| compound | symmetry | case | experiment | method | remark | electron affinity [eV] |
|---|---|---|---|---|---|---|
| MoSeTe | R3m, No. 160 | free-standing 2D crystal, 1 layer | - | PBE+D3(BJ) | doubtful | 4.1 |
| SnGe2O6 (001) | C2/c, No. 15 | 5.3 Å film | - | HSE06@PBE | - | 5.4 |
| W3S4Se2 | Cm, No. 8 | free-standing 2D crystal, 2 layers | - | LAK | doubtful | 3.4 |
| Ga5P2As3 | R3m | (11-20) surface, 4.0 Å film | - | r2SCAN | - | 3.6 |
| CuPt-type In0.5Ga0.5P (11-20) | - | 4.0 Å film | - | LDA | - | 4.5 |
| ordered AlP0.5As0.5 (11-20) | R3m, No. 160 | 7.9 Å film | - | r2SCAN | - | 4.3 |
| ordered GeS0.5Se0.25Te0.25 | Cm, No. 8 | free-standing 2D crystal, 2 layers | - | rev-vdW-DF2 | doubtful | 4.0 |
| wurtzite zinc(II) oxide (10-10) | P6_3mc, No. 186 | 5.7 Å film | electron affinity = 4.6 eV (single crystal, (10-10) face, sputtered and annealed, extrapolated to time zero after annealing, ARUPS) | HSE06@PBE | - | 4.4 |